Simulation summary

[HSE06-D3(BJ)//r2SCAN+rVV10] amorphous SiO₂ film surface with an areal OH density of 4.1/nm², reaction [C2H3O2]* + HfCl4 → Cl* + [C2H3O2]HfCl3 at a full inhibitor layer of acetic acid (bound by AcOH + OH* → C2H3O2* + H2O; 3.4 per nm²), less one molecule per cell,, A = 1.45 nm² per cell (remark: not checked against measurements; one patch of a glass that a learned potential made; the slab has a lower form): transition-state level, with the zero of energy at the separated reactants = 0.24 eV, energy barrier with respect to the adsorbed state = 1.48 eV, energy of the adsorbed products relative to the separated reactants = -0.89 eV, reaction energy between isolated reactants and isolated products = 0.10 eV
[r2SCAN+rVV10] bare Ru(0001), reaction Ru(dmbd)(CO)3 → C9H9O3Ru* + H* (by C-H scission; Ru(dmbd)(CO)3 = tricarbonyl(2,3-dimethylbutadiene)ruthenium) at a full inhibitor layer of ethanol (bound by EtOH → C2H5O* + ½ H2; 5.7 per nm²), less one molecule per cell,, 1.57 nm² cell (remark: not checked against measurements; an unconfirmed saddle; the inhibitors move aside, over an unknown barrier): transition-state level, with the zero of energy at the separated reactants = 0.80 eV, energy barrier with respect to the adsorbed state = 1.24 eV, transition-state energy difference between the inhibited and uninhibited surfaces (inhibited − uninhibited, each at its best site) = 4.65 eV
[HSE06-D3(BJ)//r2SCAN+rVV10] amorphous Si3N4 with 4.3 NH2 and 4.3 NH per nm², reaction [C5H7O2]* + Mo(cht)(CO)3 → [C5H7O2]Mo(cht)(CO)2* + CO (Mo(cht)(CO)3 = tricarbonyl(cycloheptatriene)molybdenum) at a full inhibitor layer of acetylacetone (enol) (bound by Hacac + NH2* → C5H7O2* + NH3; 3.4 per nm²), less one molecule per cell,, 1.16 nm² cell (remark: not checked against measurements; an unconfirmed saddle; its edge-sharing tetrahedra may be unusually reactive; one patch of a glass that a learned potential made; the slab has a lower form): transition-state level, with the zero of energy at the separated reactants = 0.89 eV, energy barrier with respect to the adsorbed state = 1.60 eV
[r2SCAN+rVV10] bare W(110), reaction Mo(PhEt)2 → C16H19Mo* + H* (by C-H scission; Mo(PhEt)2 = bis(ethylbenzene)molybdenum) at a full inhibitor layer of aniline (bound by aniline → C6H6N* + ½ H2; 2.0 per nm²), 1.48 nm² cell (remark: not checked against measurements; a structure isn't fully relaxed): transition-state level, with the zero of energy at the separated reactants = -0.78 eV, transition-state energy difference between the inhibited and uninhibited surfaces (inhibited − uninhibited, each at its best site) = 3.12 eV, energy of the adsorbed products relative to the separated reactants = -1.45 eV
[HSE06-D3(BJ)//r2SCAN+rVV10] amorphous Al₂O₃ film surface with an areal OH density of 7.2/nm², reaction [C2F3O2]* + MoO2Cl2 → Cl* + [C2F3O2]MoO2Cl* at a full inhibitor layer of CF3COOH (bound by CF3COOH + OH* → C2O2F3* + H2O; 3.6 per nm²), A = 1.11 nm² per cell (remark: not checked against measurements; one patch of a glass that a learned potential made; the slab has a lower form): transition-state level, with the zero of energy at the separated reactants = 0.76 eV, energy barrier with respect to the adsorbed state = 1.46 eV
[r2SCAN+rVV10] amorphous HfO₂ film surface with an areal OH density of 6.7/nm², reaction O-H* + HfCp2Cl2 → O-Hf(C5H5)2Cl* + HCl (HfCp2Cl2 = dichlorobis(cyclopentadienyl)hafnium) at a full inhibitor layer of acetylacetone (enol) (bound by Hacac + OH* → C5H7O2* + H2O; 3.3 per nm²), less one molecule per cell,, A = 1.19 nm² per cell (remark: not checked against measurements; a higher saddle may lie on the way; from a constrained structure, not a true saddle; one patch of a glass that a learned potential made; the true top may be higher): transition-state level, with the zero of energy at the separated reactants = 2.48 eV, energy barrier with respect to the adsorbed state = 3.16 eV, transition-state energy difference between the inhibited and uninhibited surfaces (inhibited − uninhibited, each at its best site) = 3.04 eV
[r2SCAN+rVV10] clean (100)-oriented TiN surface, reaction MoCl5 → MoCl4* + Cl* at a full inhibitor layer of benzotriazole (bound by benzotriazole → C6H4N3* + ½ H2; 5.0 per nm²), less one molecule per cell,, A = 1.78 nm² per cell (remark: not checked against measurements; the top may be a constrained point on the way into the layer): transition-state level, with the zero of energy at the separated reactants = 0.14 eV, transition-state energy difference between the inhibited and uninhibited surfaces (inhibited − uninhibited, each at its best site) = 5.77 eV